## hydrogen interstitial (H_i) in amorphous In-Si oxide with In:Si = 14:1, site-averaged
DD-PBE0 results
remark: a learned potential made the glass; not checked against measurements; some of its traps are shallow in r2SCAN, and may ionise in a larger cell
relative energy of OH beside two trapped electrons with respect to the hydride (q = -1): -0.45 eV

## hydrogen interstitial (H_i) in amorphous In-W oxide with In:W = 5:1, site-averaged
HSE06 results
remark: a learned potential made the glass; not checked against measurements
relative energy of OH beside two trapped electrons with respect to the hydride (q = -1): -0.81 eV